{"compound": "S2Ti", "space_group": "P6_3/mmc", "system": "freestanding sheet, 4-layer slab", "method": "LDA", "work function [eV]": 6.31}
{"compound": "NiW", "space_group": "P4/mmm", "system": "(110)-oriented surface, slab thickness = 7.5 Å", "method": "PBEsol", "work function [eV]": 4.49}
{"compound": "zinc-blende HfC", "space_group": "F-43m", "system": "(110) surface, 8.9 Å film", "experiment": "HfC (Fm-3m): work function 3.3 eV (approximate value)", "method": "LDA", "remark": "doubtful", "work function [eV]": 2.96}
{"compound": "CuFeI4", "space_group": "P2/m", "system": "sheet, 1 layer", "method": "rev-vdW-DF2", "work function [eV]": 5.51}
{"compound": "L12 AuCu3", "system": "(111)-oriented surface, slab thickness = 6.6 Å", "method": "PBE+D3(BJ)", "work function [eV]": 4.83}
{"compound": "AgAsFe", "space_group": "P4/nmm", "system": "(001)-oriented surface, slab thickness = 12.0 Å", "method": "PBE", "remark": "doubtful", "work function [eV]": 3.56}
{"compound": "ordered WTe1.5S0.5", "system": "freestanding sheet", "method": "PBE", "remark": "doubtful", "work function [eV]": 4.49}
{"compound": "NTi", "system": "(001)-oriented surface, slab thickness = 10.5 Å", "experiment": "NTi (Fm-3m): work function 3.74 eV", "method": "PBEsol", "work function [eV]": 2.96}